Calculated properties

Crystal  Symmetry  System  Theory  Remark  Result  experiment
Sc2PdAg  Fm-3m  (110) surface, 7.0 Å film  vdW-DF3-opt2  -  density of states within about 0.2 eV of the Fermi energy 0.941 states/eV per atom  -
Sr2Ir4InGe3  P-4m2  Ge_Ir^0 (site 1 of 3), 30-atom cell  r2SCAN meta-GGA  -  density of states within about 0.4 eV of the Fermi energy 0.450 states/eV per atom  -
RhBiS  P213  -  r2SCAN meta-GGA  -  volume 20 Å³ per atom  -
Ga3Al4P7  R3  P_Al^0 (site 2 of 2), 28-atom cell, from the pure elements  SCAN+rVV10  doubtful: it includes the strain energy of another functional's geometry  E_form 3.7 eV  -
gamma-MoC  -  Si_C, 1 in 18  DFT-LDA  -  density of states within about 0.4 eV of the Fermi energy 0.262 states/eV per atom  -
A-type Y2O3  -  -  OFR2  -  calculated min. direct gap 4.635 eV  Y2O3 (Ia-3): band gap 5.8 eV
pyrite-type SiN2  -  Cl_N, 1 in 16  DFT-LDA  doubtful: it includes the strain energy of another functional's geometry  ΔE_sub 7.3 eV  -
Mg3S2Se  Cc  Vac_Mg^0 (site 3 of 3), 48-atom cell, from the pure elements  BLYP  doubtful: it includes the strain energy of another functional's geometry  E_form 5.7 eV  -
MnTe2  Cmcm  C_i^0, 24-atom cell  HSE06 hybrid DFT  -  density of states within about 0.4 eV of the Fermi energy 0.234 states/eV per atom; spin polarization around the Fermi energy -1.88 %; net magnetic moment of the simulation cell (spin only) 0.183 μB; highest spin magnetic moment among all atomic sites 4.170 μB  -
FeAu5  C2/m  -  SCAN+rVV10  -  total magnetic moment per atom 0.5 μB per atom  -
CuTiZrS4  Imma  Vac_Ti^0, 28-atom cell  HSE06 hybrid DFT  doubtful: the average over energy may be far from the value at the Fermi level itself, and can even change the other way  density of states within about 0.4 eV of the Fermi energy 0.049 states/eV per atom  -
OsOBrCl  C2/c  -  MACE-MPA-0 (machine-learned potential)  doubtful: it includes the strain energy of another functional's geometry  E_f -0.7 eV/atom  -
Hf4TaNb2C7  Cm  -  SCAN  doubtful: it includes the strain energy of another functional's geometry  E_f -0.9 eV/atom  -
VAu6Cu  Pmmm  Ag_Cu, 1 in 4  DFT (PBEsol)  -  density of states within about 0.4 eV of the Fermi energy 0.708 states/eV per atom; net magnetic moment of the simulation cell (spin only) 0.000 μB; highest spin magnetic moment among all atomic sites 2.486 μB  -
BaPd3Ga2  P6/mmm  Vac_Ga^0, 36-atom cell  r2SCAN meta-GGA  -  density of states within about 0.4 eV of the Fermi energy 0.308 states/eV per atom  -
YFe4As2  P42/mnm  (100) surface, 3.6 Å film  DFT (PBEsol)  -  total magnetic moment per atom 1.1 μB per atom  -